{"compound": "Cu3Ga5As2Te6", "space_group": "I-43m", "method": "r2SCAN+rVV10", "magnetic moment [μB per atom]": 0.0}